TiNb2WCo2 [I4mm]
functional: SevenNet-0 (machine-learned potential)
remark: doubtful: the cell and its end members may not have kept one structure
mixing enthalpy with respect to P4/mmm Ti$_{3}$WCo$_{2}$ and P4/mmm Nb$_{3}$WCo$_{2}$: 3.356 meV atom⁻¹